Calculated properties

Crystal; Symmetry; System; Theory; Result
alpha-SnS; Pnma; evaluated at temperature T = 300 K; r²SCAN+rVV10; "median group velocity of heat-carrying phonons along the direction of highest thermal conductivity 1.5 km s⁻¹; τ_median of heat carriers along the axis of largest κ 7.7 ps"
LuBi2O4I; P4/mmm; evaluated at temperature T = 300 K; DFT (r2SCAN); "median velocity of phonons carrying heat along the worst-conducting direction 1.6 km s⁻¹; τ_median of heat carriers along the axis of smallest κ 40 ps"
ordered Mg0.5Cd0.5Te; Amm2; evaluated at temperature T = 300 K; r²SCAN+rVV10; "median group velocity of heat-carrying phonons along the direction of highest thermal conductivity 1.2 km s⁻¹; τ_median of heat carriers along the axis of largest κ 28 ps"
Cs2Al2Sb2O7; P-3m1; evaluated at temperature T = 300 K; DFT (r2SCAN); "median group velocity of heat-carrying phonons along the direction of highest thermal conductivity 1.9 km s⁻¹; τ_median of heat carriers along the axis of largest κ 11 ps"
TiOCl; Pmmn; evaluated at temperature T = 600 K; r²SCAN+U+rVV10; "median group velocity of heat-carrying phonons along the direction of highest thermal conductivity 3.3 km s⁻¹; τ_median of heat carriers along the axis of largest κ 1.5 ps"
CsAuS3; C2/c; at 300 K; r²SCAN+rVV10; "median group velocity of heat-carrying phonons along the direction of highest thermal conductivity 1.2 km s⁻¹; τ_median of heat carriers along the axis of largest κ 4.2 ps"
CsGaS2-mC16; -; evaluated at temperature T = 300 K; r²SCAN+rVV10; "median group velocity of heat-carrying phonons along the direction of highest thermal conductivity 3.2 km s⁻¹; τ_median of heat carriers along the axis of largest κ 3.0 ps"
PdSeO4; C2/c; at 600 K; DFT (r2SCAN); "median velocity of phonons carrying heat along the worst-conducting direction 1.3 km s⁻¹; τ_median of heat carriers along the axis of smallest κ 2.9 ps"
CsGdMo2O8; P2/c; evaluated at temperature T = 300 K; DFT (r2SCAN); "median velocity of phonons carrying heat along the worst-conducting direction 0.92 km s⁻¹; τ_median of heat carriers along the axis of smallest κ 3.4 ps"
SrBe2N2; I4/mcm; evaluated at temperature T = 300 K; DFT (r2SCAN); "median group velocity of heat-carrying phonons along the direction of highest thermal conductivity 5.0 km s⁻¹; τ_median of heat carriers along the axis of largest κ 3.1 ps"
Sr2ScAlS5; Cmc2_1; evaluated at temperature T = 300 K; DFT (r2SCAN); "median group velocity of heat-carrying phonons along the direction of highest thermal conductivity 1.7 km s⁻¹; τ_median of heat carriers along the axis of largest κ 4.8 ps"
CaScS2F; P4/nmm; evaluated at temperature T = 600 K; DFT (r2SCAN); "median group velocity of heat-carrying phonons along the direction of highest thermal conductivity 2.5 km s⁻¹; τ_median of heat carriers along the axis of largest κ 1.7 ps"